Nb on the Si site in cobalt disilicide (Fm-3m) was studied in DFT (r2SCAN), where its Bader charge on Nb equals 1.26 e, its magnetic moment on the Nb atom equals 0 μ_B, its relaxation volume equals 8.8 Å3, its shortest Nb-Co interatomic distance equals 2.36 Å and its shortest Nb-Si interatomic distance equals 2.72 Å.
Nb on the Al site in platinum dialuminide (Fm-3m) was studied in DFT (r2SCAN), where its Bader charge on Nb equals 1.37 e, its magnetic moment on the Nb atom equals 0 μ_B, its relaxation volume equals 5.4 Å3, its shortest Nb-Pt interatomic distance equals 2.58 Å and its shortest Nb-Al interatomic distance equals 3.00 Å.
W-site Nb in amorphous Ni55W45 (mean value over the sites sampled) was studied in DFT (r2SCAN) (remark: a learned potential made the glass), where its Bader charge on the Nb atom equals 1.01 e, its V_Bader(Nb) equals 13.7 Å3, its local magnetic moment of Nb equals 0 μ_B and its distance from Nb to its nearest neighbor equals 2.52 Å.
Nb on Hf's site at the coherent twin boundary through the cations on (111) in HfN (Fm-3m) was studied in DFT (r2SCAN), where its Q_Bader(Nb), site nearest the fault plane equals 1.27 e, its dNN(Nb), site closest to fault plane equals 2.311 Å, its net atomic charge of Nb from Bader analysis, far from the fault equals 1.38 e, its distance between Nb and its closest neighboring atom, far from the fault equals 2.314 Å and its relaxation volume at a bulk-like site far from the fault plane equals -1.2 Å3.
Within DFT (r2SCAN), Nb migration by the vacancy mechanism in MoN (Pnma) (on Mo's site, paired with a vacancy of Mo, axes b < c < a) is found to have a net atomic charge of Nb from Bader analysis, lowest-energy state of 1.96 e, a Nb magnetic moment in the lowest-energy configuration of 0 μ_B, a defect-induced volume change upon relaxation, lowest-energy state of -3.4 Å3, a closest Nb-N contact in the lowest-energy structure of 2.11 Å and a closest Nb-Mo contact in the lowest-energy structure of 2.63 Å.
Within DFT (r2SCAN), interstitial Nb in a-SiCN:H with 39 at.% H (q = 0, average of the lowest-energy sites of the cells) (remark: the glass is a bond-switching model) is found to have a Bader charge on the Nb atom of 1.74 e and a net spin moment of 1 μ_B.